DFT results

1. atomic Br on Si-terminated tetragonal WSi2(112) with 6.4 Br per nm² preadsorbed, lateral cell area: 1.24 nm²: rev-vdW-DF2 (remark: the surface itself rearranges; the layer rearranges into a higher form than its reference, and a lower one may exist; the layer has a lower arrangement that the search missed) shortest bond from adsorbate Br to surface Si 2.23 Å
2. atomic Br on Si-terminated tetragonal MoSi2(112) with 6.5 Br per nm² preadsorbed, lateral cell area: 1.24 nm²: rev-vdW-DF2 (remark: the surface itself rearranges; the layer has a lower arrangement that the search missed) shortest bond from adsorbate Br to surface Si 2.35 Å, shortest bond from adsorbate Br to surface Mo 2.70 Å